A (100) thin film of PtPdZn4 (thickness: approx. 8 Å, indexing: ordered cell) was studied in LDA (VWN), where its DOS within ~0.2 eV of E_F equals 0.315 states/eV per atom.

Cs_Ba (14-fold site) in Ba3Ag2 (No. 148) (1/18 substitution) was studied in r2SCAN, where its DOS within ~0.4 eV of E_F equals 0.965 states/eV per atom.

An atomically thin sheet of Sn3S3Se2Te (No. 8) (2-layer) was studied in LDA (remark: doubtful: the gap is so narrow that the bands may be crossed or inverted), where its computed direct gap E_g,dir equals 0.031 eV.

Within HSE06, Ca2Cu4PtGe3 (No. 21) is found to have a DOS within ~0.4 eV of E_F of 0.309 states/eV per atom.

Within r2SCAN+D3(BJ), TiVCl6 (No. 12) is found to have a computed largest spacing between adjacent energy levels near the Fermi level of 0.549 eV and a computed gap between the highest occupied and lowest unoccupied levels of 0.549 eV.

Within r2SCAN+rVV10, the (100) surface of WCo2Ni (I4/mmm) (5.4 Å film) is found to have a DOS within ~0.2 eV of E_F of 1.504 states/eV per atom.

Within HISS, a neutral Si vacancy in La2CuSi (R3m) (32-atom cell) is found to have a DOS within ~0.4 eV of E_F of 0.666 states/eV per atom.

Within r2SCAN, Ta8Pd (No. 139) is found to have a DOS within ~0.4 eV of E_F of 0.815 states/eV per atom.

Within r2SCAN, Ga_Pt (q = 0) (site 3 of 4) in Hf2Pt9Ga (No. 123) (supercell size: 24 atoms, reference: pure elements) is found to have a formation enthalpy of 1.28 eV.

Within PBEsol, the Fr2NbSeBr5 (100) surface (No. 107) (3.8 Å slab) is found to have an E_vac − E_CBM of 4.41 eV.

Within HSE06, Ag4Al7 (No. 1) is found to have a DOS within ~0.4 eV of E_F of 0.271 states/eV per atom.

Li2MgTiO4 (No. 119) was studied in r2SCAN, where its formation energy per atom equals -2.87 eV atom⁻¹.